Calculated properties

Task: estimate the r2SCAN+rVV10 result for the band of the O-H stretch of weakly hydrogen-bonded OH bonded to Si (2 modes per cell) at the reacting site before the step O-HfCl3* + N2H4 → O-HfCl2(NHNH2)* + HCl (earlier: HfCl4 binds at O-H and loses Cl as HCl) on α-cristobalite SiO2(101) with 4.9 single silanols per nm² (1.6 nm² cell) (remark: such values missed their lab check in r2SCAN+rVV10).
Answer: lowest harmonic frequency in the band 3776 cm^-1 and highest harmonic frequency in the band 3783 cm^-1